Computed values

- wurtzite Zn0.67Mg0.33O(0001) thin-film capacitor with its top and bottom Pt(111) electrodes shorted together, MFM stack with abrupt interfaces, single-domain FE of 8 cation layers, lower-fraction cation in ordered zigzag chains, FCC platinum strained to the FE lattice: RPBE on r²SCAN+rVV10 geometries (remark: the same calculation in r2SCAN+rVV10 missed its lab check; a band edge may be pinned at the Fermi level; includes any change in the interface's bonding) electron barrier change ΔΦn upon polarization switching (away from the electrode minus toward it) -0.56 eV
- ferroelectric Pca2_1 HfO2(111) film sandwiched between W-terminated WN(0001) electrodes under short-circuit conditions, MFM stack with abrupt interfaces, single-domain FE of 6 cation layers, NiAs-type WN strained to the FE lattice, P counted from nonpolar cubic fluorite: PBEsol on r²SCAN+rVV10 geometries (remark: the same calculation in r2SCAN+rVV10 missed its lab check; the electrode is strained by up to 5.0%; includes any change in the interface's bonding) electron barrier change ΔΦn upon polarization switching (away from the electrode minus toward it) -0.66 eV
- short-circuited Ir/BaTiO3/Ir heterostructure (tetragonal P4mm film, all layers (001)-oriented), 17 cation planes thick, ending in TiO2, fcc Ir strained to fit the film, abrupt single-domain model: TASK on r²SCAN+rVV10 geometries (remark: the same calculation in r2SCAN+rVV10 missed its lab check; carriers spilled into the film in r2SCAN+rVV10, so barriers and fields reflect a pinned band edge, not the interface; includes any change in the interface's bonding) electron barrier change ΔΦn upon polarization switching (away from the electrode minus toward it) 0.82 eV
- a shorted capacitor of polar (Pca21) Hf0.5Zr0.5O2 (001) between W(110) electrodes, 8 cation planes thick, ordered alloy, bcc W strained to fit the film, abrupt single-domain model, polarization counted from cubic fluorite, with 1/2 O removed for each outermost cation at its top interface, at the bottom electrode: LDA on r²SCAN+rVV10 geometries (remark: the same calculation in r2SCAN+rVV10 missed its lab check; includes any change in the interface's bonding) electron barrier change ΔΦn upon polarization switching (away from the electrode minus toward it) -0.34 eV
- shorted metal-ferroelectric-metal structure of Pca2_1 Hf0.5Zr0.5O2(001) with Mo(110) as top and bottom electrodes, 8 cation planes thick, ordered alloy, bcc Mo strained to fit the film, single domain, polarization counted from cubic fluorite, with Si in place of all the outermost cations at its top interface, at the top electrode: PBEsol with a finer k-mesh on r²SCAN+rVV10 geometries (remark: the same calculation in r2SCAN+rVV10 missed its lab check; an interface reacted; includes any change in the interface's bonding) electron barrier change ΔΦn upon polarization switching (away from the electrode minus toward it) 0.55 eV
- a shorted capacitor of polar (Pca21) HfO2 (001) between VO2-ended SrVO3(001) electrodes, 8 cation planes thick, cubic perovskite SrVO3 strained to fit the film, abrupt single-domain model, polarization counted from cubic fluorite: PBEsol with a finer k-mesh on r²SCAN+rVV10 geometries (remark: the same calculation in r2SCAN+rVV10 missed its lab check; the electrode is strained by up to 7.2%; an electrode reconstructed; sensitive to spin; includes any change in the interface's bonding) electron barrier change ΔΦn upon polarization switching (away from the electrode minus toward it) -0.57 eV
- (001)-oriented polar orthorhombic Hf0.5Zr0.5O2 film (space group Pca2_1) between two short-circuited RuAl(110) electrodes, monodomain ordered-alloy ferroelectric 8 cation layers thick, CsCl-type RuAl constrained to its in-plane lattice, abrupt interfaces, polarization with respect to Fm-3m fluorite: PBEsol with a finer k-mesh on r²SCAN+rVV10 geometries (remark: the same calculation in r2SCAN+rVV10 missed its lab check; includes any change in the interface's bonding) electron barrier change ΔΦn upon polarization switching (away from the electrode minus toward it) 0.12 eV
- Pt(111)/Pca2_1-HfO2(111)/Pt(111) junction in short circuit, monodomain ferroelectric 6 cation layers thick, fcc Pt strained to be commensurate with it, sharp interfaces, zero of polarization at cubic fluorite: RPBE on r²SCAN+rVV10 geometries (remark: the same calculation in r2SCAN+rVV10 missed its lab check; an electrode reconstructed; includes any change in the interface's bonding) electron barrier change ΔΦn upon polarization switching (away from the electrode minus toward it) -0.11 eV
- a shorted capacitor of polar (Pca21) Hf0.5Zr0.5O2 (001) between Ir(001) electrodes, 8 cation planes thick, ordered alloy, fcc Ir strained to fit the film, abrupt single-domain model, polarization counted from cubic fluorite: TASK on r²SCAN+rVV10 geometries (remark: the same calculation in r2SCAN+rVV10 missed its lab check; the electrode is strained by up to 7.4%; an electrode reconstructed; includes any change in the interface's bonding) electron barrier change ΔΦn upon polarization switching (away from the electrode minus toward it) -0.55 eV
- a shorted capacitor of polar (Pca21) Hf0.5Zr0.5O2 (111) between Ru(0001) electrodes, 6 cation planes thick, ordered alloy, at -1% biaxial strain, hcp Ru strained to fit the film, abrupt single-domain model, polarization counted from cubic fluorite: LDA on r²SCAN+rVV10 geometries (remark: the same calculation in r2SCAN+rVV10 missed its lab check; includes any change in the interface's bonding) electron barrier change ΔΦn upon polarization switching (away from the electrode minus toward it) -0.20 eV
- shorted metal-ferroelectric-metal structure of Pca2_1 Hf0.5Zr0.5O2(001) with Pt(110) as top and bottom electrodes, 8-cation-plane slab with ordered cations, fcc Pt epitaxially strained to the slab, atomically abrupt contacts, no domain walls, zero of polarization at cubic fluorite: r²SCAN+rVV10 (remark: this method missed its lab check; the electrode is strained by up to 5.7%; an electrode reconstructed; includes any change in the interface's bonding) electron barrier change ΔΦn upon polarization switching (away from the electrode minus toward it) -0.48 eV, electron barrier change ΔΦn upon switching, scaled to the thick-film limit (polarization away from the electrode minus toward it) -0.41 eV, effective interfacial screening length -0.033 angstrom
- ferroelectric Pca2_1 Hf0.5Zr0.5O2(001) film sandwiched between V-terminated VN(111) electrodes under short-circuit conditions, NaCl-type VN strained onto a cation-ordered film of 8 cation planes, sharp-interface monodomain model, polarization relative to the cubic CaF₂-type structure: r²SCAN+rVV10 (remark: this method missed its lab check; includes any change in the interface's bonding) electron barrier change ΔΦn upon polarization switching (away from the electrode minus toward it) -0.31 eV, electron barrier change ΔΦn upon switching, scaled to the thick-film limit (polarization away from the electrode minus toward it) -0.29 eV, effective interfacial screening length -0.023 angstrom